Computed values

Compound	Space group	Functional	Energy relative to the composition-weighted average of Al₃B₂P₅ and Ga₃B₂P₅ in their Imm2 forms [meV per atom]
AlB₂Ga₂P₅	#44	DFT (LDA)	-2.882